According to RPBE ΔSCF on r2SCAN+rVV10 geometries, a surface Ta atom (bonded to H and 3 N, and to N and C of the adsorbate; level with the adsorbate-free surface's top heavy atom; one of 2 alike) beside reacted SiMe2(NMe2)2 (split into C4H12NSi (on Ta) and C2H6N (on Ta)) on bare θ-TaN(0001), ending in Ta (adsorbed at an areal density of 1.12/nm²) (remark: its lab check passed, but had no case like this; the surface is metastable, as it has a lower form; other products may be lower) has a tantalum 4f7/2 core-electron binding energy shift (ΔCEBE) from the same level in the substrate of -0.50 eV.